Simulation summary

Compound  Space group  System  Method  Remark  E_f [eV atom⁻¹]
Mg4Ra4SbP3H4  P3m1  -  DFT (PBEsol)  -  -0.7
LaOBr  P4/nmm  -  BLYP  doubtful: it includes the strain energy of another functional's geometry  -3.1
HfS2Cl2  C2/m  -  rev-vdW-DF2  -  -1.6
Sn2NbSe6  C2/m  -  DFT-LDA  doubtful: it includes the strain energy of another functional's geometry  -0.4
HfZrCSi  P4/mmm  -  DFT (PBEsol)  -  -0.4
Al3RhHf2  R-3m  -  SCAN+rVV10  doubtful: it includes the strain energy of another functional's geometry  -0.8
In2Pt18TiHf3  I4mm  -  PET-OMAD-S (machine-learned potential)  -  -0.8
VW3CN3  P3m1  -  HSE06 hybrid DFT  doubtful: it includes the strain energy of another functional's geometry  -0.3
Ca2BiF  P4/nmm  -  r2SCAN meta-GGA  -  -2.2
CrNbMo2W2C6  Cm  -  SevenNet-l3i5 (machine-learned potential)  -  -0.1
GaNi4Fe2Mn  Amm2  -  DFT-LDA  doubtful: it includes the strain energy of another functional's geometry  0.0
VNbO5  Pmn21  -  DFT (PBEsol)  -  -2.5
NaGeSb  P63mc  -  DFT (PBEsol)  -  -0.2
Ti2Zr2SiGe3Te4  Fmm2  -  DFT (PBEsol)  -  -0.8
Bi3Pd8Sr4Sb  Fmm2  -  DFT (PBEsol)  -  -0.6
Ga3Al3Ag8  Pm  -  HSE06 hybrid DFT  -  0.0
Sn4Si9C  Cm  -  DFT-LDA  doubtful: it includes the strain energy of another functional's geometry  0.2
Tl2TeCl4I2  I4/m  -  DFT-LDA  doubtful: it includes the strain energy of another functional's geometry  -0.8
LuYH2O2S2  Pm  -  DFT (PBEsol)  -  -2.1
TaSeTe  P3m1  2D slab, 1-layer-thick film  TM  doubtful: it includes the strain energy of another functional's geometry  -0.5
Rh7Nb3  C2/m  -  DFT-LDA  doubtful: it includes the strain energy of another functional's geometry  -0.5
PdPt2IrSi4  Pm  -  WC  doubtful: it includes the strain energy of another functional's geometry  -0.7
Cd8SeSTe6  Pm  -  PBEsol+D3(BJ)  doubtful: it includes the strain energy of another functional's geometry  -0.2
Ag3Pt2  R-3m  -  MS-PBEl  doubtful: it includes the strain energy of another functional's geometry  0.0
Pt5FePd  Cm  -  DFT (PBEsol)  -  -0.1
RuCa2Si2  C2/m  -  optPBE-vdW  doubtful: it includes the strain energy of another functional's geometry  -0.6
LaYCd6  P4/mmm  -  HSE06 hybrid DFT  -  -0.3
Mo2Hf2C3Si  P3m1  -  HSE06 hybrid DFT  -  -0.5
WMo3Cu4O14  P1  -  r2SCAN meta-GGA  -  -1.7
In2ZnLa3  P-3m1  -  MACE-MPA-0 (machine-learned potential)  -  -0.4
pyroxene-type GaBiO3  -  -  DFT (PBEsol)  -  -1.6
AuAgLa4Si4  Cm  -  r2SCAN meta-GGA  -  -0.8